Simulation summary

r2SCAN+rVV10 run on Pca2₁ ZrO₂ with 6.25% Ti on the cation sites, biaxially strained (0%) (111) film, single Zr₃₀Ti₂O₆₄ SQS, coherent polarization reversal by exchange of the polar and nonpolar spacer layers (remark: not checked against measurements; the band's highest image may be no saddle) finished: ferroelectric switching barrier = 37.6 meV per formula unit
DFT-LDA run on polar orthorhombic (Pca21) HfO2 with Ni on 9.38% of the cation sites and compensating vacancies on 4.69% of the O sites, stress-free, one quasi-random Hf29Ni3O61 cell, lowest unconstrained path found for polarization reversal in 32 formula units (remark: not checked against measurements; its saddle is one of uniform reversal) finished: ferroelectric switching barrier = 28.6 meV per formula unit
GGA-PBEsol run on wurtzite Al₀.₆₇Sc₀.₃₃N containing 8.33 at.% yttrium relative to total cations, (0001)-oriented film at -3% epitaxial strain, biaxial, one Al₂₈Sc₁₆Y₄N₄₈ special quasirandom structure, uniform switching through the hexagonal layered (h-BN-type) phase (remark: not checked against measurements) finished: ferroelectric switching barrier = 326.6 meV per formula unit, ΔE(reversed − initial), same dopant site occupancy = 6.2 meV per formula unit
GGA-PBEsol run on wurtzite AlN containing 41.7 at.% gadolinium relative to total cations, zero stress, single Al₂₈Gd₂₀N₄₈ SQS, lowest-energy unconstrained switching path found, 48 f.u. reversed (remark: not checked against measurements) finished: ferroelectric switching barrier = 33.3 meV per formula unit
r²SCAN run on polar orthorhombic (Pca21) Hf₀.₅Zr₀.₅O₂ with Ga on 6.25% of the cation sites and compensating vacancies on 1.56% of the O sites, biaxially strained (-3%) (001) film, single Hf₁₅Zr₁₅Ga₂O₆₃ SQS, coherent polarization reversal, O-crossing path through Pbcm (cation planes traversed) (remark: not checked against measurements) finished: ferroelectric switching barrier = 111.2 meV per formula unit, ΔE(reversed − initial), same dopant site occupancy = 9.8 meV per formula unit, c-axis spontaneous polarization, half the polarization change on switching = 69.6 μC/cm²
HSE06 on r2SCAN+rVV10 geometries run on wurtzite GaN containing 50 at.% scandium relative to total cations, (0001)-oriented film at -2% epitaxial strain, biaxial, one Ga₂₄Sc₂₄N₄₈ special quasirandom structure, uniform switching through the hexagonal layered (h-BN-type) phase (remark: not checked against measurements) finished: ferroelectric switching barrier = 303.5 meV per formula unit
r²SCAN run on polar orthorhombic (Pca21) ZrO₂ with Y on 6.25% of the cation sites and compensating vacancies on 1.56% of the O sites, Zr₃₀Y₂O₆₃ SQS (one configuration), (111) film strained biaxially by +2%, collective polarization reversal, o-t-o path (remark: not checked against measurements; the tetragonal structure is distorted) finished: ferroelectric switching barrier = 20.2 meV per formula unit, ΔE(reversed − initial), same dopant site occupancy = 11.3 meV per formula unit, c-axis spontaneous polarization, half the polarization change on switching = 39.5 μC/cm²
DFT-LDA run on wurtzite Al₀.₆₇Sc₀.₃₃N containing 33.3 at.% gallium relative to total cations, stress-free, one Sc₁₆Al₁₆Ga₁₆N₄₈ SQS, homogeneous ferroelectric reversal along the path through the layered-hexagonal nonpolar reference (remark: not checked against measurements) finished: ferroelectric switching barrier = 116.5 meV per formula unit, ΔE(reversed − initial), same dopant site occupancy = 0.6 meV per formula unit
r²SCAN run on Pca2₁ ZrO₂ with 6.25% Ge on the cation sites, biaxially strained (-3%) (001) film, single Zr₃₀Ge₂O₆₄ SQS, coherent polarization reversal by exchange of the polar and nonpolar spacer layers (remark: not checked against measurements) finished: ferroelectric switching barrier = 24.7 meV per formula unit, ΔE(reversed − initial), same dopant site occupancy = 0.0 meV per formula unit, c-axis spontaneous polarization, half the polarization change on switching = 53.1 μC/cm²
DFT-LDA run on wurtzite GaN with Sc on 8.33% of the cation sites, (0001) film at -2% biaxial strain, one quasi-random Ga44Sc4N48 cell, lowest unconstrained path found for polarization reversal in 48 formula units (remark: not checked against measurements) finished: ferroelectric switching barrier = 119.5 meV per formula unit
r2SCAN+rVV10 run on Pca2₁ HfO₂ with 3.12% C on the cation sites, zero pressure, single Hf₃₁CO₆₄ SQS realization, uniform (no nucleation or domain walls) switching through the tetragonal phase (remark: not checked against measurements; the tetragonal structure is distorted) finished: ferroelectric switching barrier = 105.4 meV per formula unit, ΔE(reversed − initial), same dopant site occupancy = 0.0 meV per formula unit, c-axis spontaneous polarization, half the polarization change on switching = 51.8 μC/cm²
r²SCAN run on polar orthorhombic (Pca21) ZrO₂ with Mg on 3.12% of the cation sites and compensating vacancies on 1.56% of the O sites, (001)-oriented film at 0% biaxial strain, single Zr₃₁MgO₆₃ special quasirandom structure, lowest unconstrained polarization-switching path found for 32 formula units (remark: not checked against measurements; the path passes a structure below both polar states) finished: ferroelectric switching barrier = 30.5 meV per formula unit